Calculated properties

Calculations on a shorted capacitor of polar (Pca21) Hf0.5Zr0.5O2 (001) between Mo(110) electrodes (8 cation planes thick, ordered alloy, bcc Mo strained to fit the film, abrupt single-domain model, polarization counted from cubic fluorite, with 1/2 O added for each outermost cation at its top interface, polarized toward the top interface) with PBEsol on r2SCAN+rVV10 geometries (remark: not checked against measurements; includes any change in the interface's reconstruction) yield a ΔE vs. stoichiometric interface (ref. O₂, 0 K, no correction) of -4.21 eV per O added.
Calculations on the short-circuited TiN(111)/Pca2_1-Hf₀.₅Zr₀.₅O₂(001)/TiN(111) heterostructure with each electrode terminated by its Ti plane (8 cation planes across the film, ordered alloy, misfit taken up by straining the rock-salt TiN, abrupt single-domain approximation, P measured from cubic fluorite, 1/2 O inserted per terminal cation at the top interface, downward polarization) with PBEsol with a finer k-mesh on r2SCAN+rVV10 geometries (remark: not checked against measurements; the film became distorted at an interface; the reference film became distorted at an interface; includes any change in the interface's reconstruction) yield a ΔE vs. stoichiometric interface (ref. O₂, 0 K, no correction) of -5.35 eV per O added.